{"compound": "PbBiO2Cl", "space_group": "P21/m", "system": "As substituting for Bi, 1 in 8", "method": "PET-OMat-S (machine-learned potential)", "substitution energy E_sub [eV]": 0.54}
{"compound": "Hf₂TaNb₃N₆", "space_group": "#156", "system": "titanium dopant on a hafnium site (site 1 of 2), on 1 of 8 sublattice sites", "method": "BEEF-vdW", "remark": "doubtful: it includes the strain energy of another functional's geometry", "substitution energy E_sub [eV]": -0.06}
{"compound": "Ga₃AlP₃Sb", "space_group": "#156", "system": "nickel dopant on a gallium site (site 2 of 6), on 1 of 18 sublattice sites", "method": "DFT (r2SCAN)", "substitution energy E_sub [eV]": 0.13}
{"compound": "WAlC₂", "space_group": "#156", "system": "silicon dopant on a carbon site (next to 1 Al and 3 W), on 1 of 18 sublattice sites", "method": "PET-MAD-S 1.6 (machine-learned potential)", "substitution energy E_sub [eV]": 2.34}
{"compound": "Sr2Pt5Ag5", "space_group": "Pmmm", "system": "Al substituting for Pt (next to 5 Ag and 3 Pt), 1 in 10", "method": "DFT-PBEsol", "substitution energy E_sub [eV]": -0.86}
{"compound": "SiTe", "space_group": "R-3m", "system": "Al substituting for Si, 1 in 14", "method": "SevenNet-l3i5 (machine-learned potential)", "remark": "doubtful: it includes the strain energy of another functional's geometry", "substitution energy E_sub [eV]": -0.86}
{"compound": "Cu₃AsSe₄", "space_group": "#121", "system": "tantalum dopant on a copper site (site 2 of 2), on 1 of 15 sublattice sites", "method": "BLYP", "remark": "doubtful: it includes the strain energy of another functional's geometry", "substitution energy E_sub [eV]": -1.44}
{"compound": "Sc₂IrAg", "space_group": "#123", "system": "cobalt dopant on an iridium site, on 1 of 8 sublattice sites", "method": "DFT-PBEsol", "substitution energy E_sub [eV]": 1.55}
{"compound": "BC8 silicon", "system": "substitutional sodium atom, on 1 of 64 sublattice sites", "method": "PET-OMat-S (machine-learned potential)", "substitution energy E_sub [eV]": 2.02}
{"compound": "SnGe₅S₃Te₃", "space_group": "#1", "system": "lithium dopant on a germanium site (site 3 of 5), on 1 of 10 sublattice sites", "method": "hybrid DFT (HSE06)", "remark": "doubtful: it includes the strain energy of another functional's geometry", "substitution energy E_sub [eV]": -1.74}
{"compound": "CaCuBN", "space_group": "#129", "system": "sodium dopant on a calcium site, on 1 of 8 sublattice sites", "method": "rev-vdW-DF2", "remark": "doubtful: it includes the strain energy of another functional's geometry", "substitution energy E_sub [eV]": 2.10}
{"compound": "ScHfTi₂Sb₂", "space_group": "#107", "system": "tantalum dopant on a titanium site, on 1 of 10 sublattice sites", "method": "r2SCAN+D3(BJ)", "substitution energy E_sub [eV]": 0.46}
{"compound": "Cr₃MnGa₂", "space_group": "#99", "system": "germanium dopant on a gallium site (next to 6 Cr, 4 Ga and 4 Mn), on 1 of 8 sublattice sites", "method": "r2SCAN+rVV10", "substitution energy E_sub [eV]": 0.26}
{"compound": "In3Sn3Se8", "space_group": "R-3m", "system": "Te substituting for Se (next to 1 In and 3 Sn), 1 in 16", "method": "DFT (r2SCAN)", "substitution energy E_sub [eV]": 0.51}
{"compound": "ZrTa₂N", "space_group": "#129", "system": "boron dopant on a nitrogen site, on 1 of 8 sublattice sites", "method": "DFT (r2SCAN)", "substitution energy E_sub [eV]": 2.40}
{"compound": "TiHf₂TaSe₈", "space_group": "#12", "system": "tellurium dopant on a selenium site (next to 1 Hf and 2 Ta), on 1 of 24 sublattice sites", "method": "DFT (LDA)", "remark": "doubtful: it includes the strain energy of another functional's geometry", "substitution energy E_sub [eV]": 0.82}
{"compound": "La2Pt2In", "space_group": "P4/mbm", "system": "Al substituting for In, 1 in 6", "method": "DFT-PBEsol", "substitution energy E_sub [eV]": 0.35}
{"compound": "L12 FePd₃", "system": "iridium dopant on an iron site, on 1 of 8 sublattice sites", "method": "DFT-PBEsol", "substitution energy E_sub [eV]": 1.02}
{"compound": "AgCuTl2Cl6", "space_group": "I4/mmm", "system": "Ge substituting for Tl, 1 in 8", "method": "PET-OMAD-S (machine-learned potential)", "remark": "doubtful: the cell's symmetry or starting geometry may have kept it from a lower structure", "substitution energy E_sub [eV]": 1.42}
{"compound": "In₄Ga₃P₃Sb₄", "space_group": "#1", "system": "magnesium dopant on an indium site (site 2 of 4), on 1 of 8 sublattice sites", "method": "r2SCAN+rVV10+SOC", "remark": "doubtful: it includes the strain energy of another functional's geometry", "substitution energy E_sub [eV]": 0.03}
{"compound": "Ga3AlPAs3", "space_group": "Pc", "system": "Be substituting for Al, 1 in 4", "method": "MACE-MPA-0+D3(BJ) (machine-learned potential)", "substitution energy E_sub [eV]": 0.89}
{"compound": "cobalt distannide", "space_group": "#140", "system": "palladium dopant on a cobalt site, on 1 of 8 sublattice sites", "method": "DFT (LDA)", "remark": "doubtful: it includes the strain energy of another functional's geometry", "substitution energy E_sub [eV]": -0.60}
{"compound": "lanthanum orthoantimonate", "space_group": "#15", "system": "strontium dopant on a lanthanum site, on 1 of 8 sublattice sites", "method": "SevenNet-l3i5 (machine-learned potential)", "substitution energy E_sub [eV]": 3.00}
{"compound": "ε-FeSi-type nickel monosilicide", "system": "bismuth dopant on a nickel site, on 1 of 16 sublattice sites", "method": "DFT-PBEsol", "substitution energy E_sub [eV]": 5.43}